Si-I, iron-gallium pair (Fe_i–Ga_Si), charge +1, spin 2, about Cs symmetry, nucleus: Si with 4 Si at 2.36 to 2.42 Å and 1 Fe at 2.72 Å, 2.72 Å from the atom with the most spin by HSE (remark: the isotropic part lacks core polarization) -> ²⁹Si A-tensor principal component of least magnitude -4.18 MHz, intermediate-magnitude principal value of the ²⁹Si hyperfine tensor -5.25 MHz, ²⁹Si A-tensor eigenvalue of greatest magnitude -8.93 MHz